Simulation summary

With r2SCAN+rVV10 with HSE06 band edges, we obtain for orthorhombic Si$_{2}$N$_{2}$O (010) covered by orthorhombic Ca$_{2}$Ge (100) a valence offset (film less substrate) of 3.69 eV and a conduction offset (film less substrate) of -2.27 eV.